crystal	space group	case	method	remark	relaxation volume in charge state +1 with the Fermi level at the valence band maximum [Å³]	relaxation volume of the defect with charge +1, electron chemical potential at the CBM [Å³]	lowest (most negative or least positive) strain derivative of the formation energy among defect orientations, (001) biaxial tension, charge state +1, Fermi level at the valence band maximum [meV/%]	maximum dE_f/dε over defect orientations for biaxial tensile strain in the (001) plane, q = +1, EF at the VBM [meV/%]	lowest slope of formation energy vs. tensile strain among defect orientations, uniaxial stress along [110], charge +1, Fermi level at the valence band maximum [meV/%]	max ∂E_form/∂ε for [110] uniaxial stress, tension positive, maximum taken over orientations, charge state q = +1, εF = VBM [meV/%]
bixbyite In2O3	Ia-3	W on In's site next to interstitial O, in its lowest form at each charge	HSE06	not checked against measurements	1.5	7.5	-41	-2	-42	41